formula; space group; theory; remark; energy of mixing from NaCuHf2Se5 and LiCuHf2Se5 in the Cmcm structure [meV/atom]
NaLiCu2Hf4Se10; Amm2; DFT (PBE); doubtful: the cell and its end members may not have kept one structure; 0.494